Computed values

compound  space group  system  functional  remark  surface energy γ [J/m^2]
YHf3N4(10-11) surface  P63/mmc  -  DFT-r2SCAN  -  2.09
Ge5Te6  R-3m  (01-18) surface  r2SCAN+D4  perhaps lowered by a distortion  0.29
Sc2CuGa8  P4/mmm  (113) surface  r2SCAN+rVV10  -  0.99
hexagonal FeInO3(21-30) surface  P63/mmc  -  r2SCAN+U  -  1.38
Ti2MoIr  Fm-3m  (311) surface  DFT-r2SCAN  -  2.70
Mg2IrCu3(01-15) surface  R-3m  -  DFT-r2SCAN  -  1.61
Cs2PbO2(01-1) surface  P-1  -  r2SCAN+rVV10  -  0.26
CrSi  P213  (201) surface, no spin  DFT-r2SCAN  -  2.40
Pd4Cu3Si(101) surface  I4/mmm  -  DFT-r2SCAN  -  1.63
ThTaN3(001) surface  Pnma  -  r2SCAN+rVV10  -  1.81
Zr3TiC4  Cmmm  (010) surface  DFT-r2SCAN  -  1.69
Zr2CuGa3(310) surface  Cm  -  r2SCAN+rVV10  -  1.92
calcium monoaluminate-II(10-1) surface  -  -  DFT-r2SCAN  perhaps lowered by a distortion  1.31
γ-ZrNiH3(041) surface  -  non-spin-polarized  DFT-r2SCAN  -  1.39
LiRhAl2(311) surface  Fm-3m  -  DFT-r2SCAN  -  1.66
ZrVFe(013) surface  Amm2  -  DFT-r2SCAN  -  2.33
Sc2RuGa8  P4/mmm  (001) surface  DFT-r2SCAN  -  1.30
Pb3V2O8  P21/c  (010) surface  DFT-r2SCAN  -  0.37
HgInGaS4(101) surface  I-4  -  DFT-r2SCAN  may be polar  0.43
HfGeTe3(102) surface  Pnma  -  DFT-r2SCAN  -  0.07
Fe5Co(111) surface  Cmmm  -  DFT-r2SCAN  -  2.76
InSn3Bi(102) surface  P21/m  -  RPBE  -  0.18
Zr4Ni2N(100) surface  Fd-3m  non-spin-polarized  DFT-r2SCAN  -  2.18
Zn16PbSi16Sb31(001) surface  C2  -  DFT-r2SCAN  -  0.66